First-principles data

[HSE06] rutile zinc fluoride (P4₂/mnm): calculated band gap E_g = 6.19 eV; vs experiment: band gap 7.0 eV
[r2SCAN] intermetallic Sc₄Zr₃Pt₈ (Pm3̄m): mass density = 11.81 g/cm³, signed distance to the hull of all other phases (positive above) = 193 meV per atom, cohesive energy of the solid = 6.30 eV per atom, electronic DOS g(E_F) = 0.63 per eV per atom
[r2SCAN] nickel oxide Ni₃₃O₃₂ (P4̄2m): enthalpy of formation = -1.05 eV per atom
[r2SCANh] calcium yttrium osmium oxide Ca₇Y₅Os₄O₂₄ (P1): largest atom-resolved magnetic moment = 1.43 Bohr magnetons, saturation magnetization = 0.02 T, ferromagnetic stabilization energy relative to the lowest competing magnetic order = -15 meV per magnetic atom
[r2SCAN] intermetallic Mn₅Al₈ (I4̄3m), (110) surface plane: r²SCAN ΔE_ads(F) = -1.56 eV
[PBEsol] Hf3Pb2B4 (P-6m2): calculated band gap E_g = 0.00 eV
[r2SCAN+rVV10] Hf₆C₅As₂ (P3̄m1): shear modulus = 136 GPa, Young's modulus (Y) = 333 GPa
[optB86b-vdW] BiGeTe₃ (R3̄): calculated minimum vertical gap between the valence and conduction bands = 0.17 eV
[GLLB-SC] K2ZrO2(O2) (P-1): electronic band gap (DFT, GLLB-SC) = 6.53 eV
[r2SCAN+rVV10] Ta₂V₂WMo₂As₂ (I4/mmm): volume = 15.7 A^3/atom
[r2SCAN+rVV10] strontium praseodymium scandium oxide SrPr₂Sc₂O₇ (P2₁): energy separation to the next conduction band at the CBM = 0.47 eV, minimum VB1–VB2 splitting over states near the VBM = 0.00 eV, effective hole mass m_h* along the direction of smallest mass = 3.38 m_e, largest principal effective mass of holes = 9.76 m_e, magnitude of the exchange splitting of the valence band edge = 0.00 eV, splitting between the top two valence bands at the VBM = 0.08 eV
[r2SCAN] sodium ruthenium niobium oxide Na₂RuNbO₆ (Imma): incompressibility = 120 GPa